First-principles data

Ca₃SnS₄ (space group #123) by DFT (LDA) → θ_D from elastic constants 402.6 K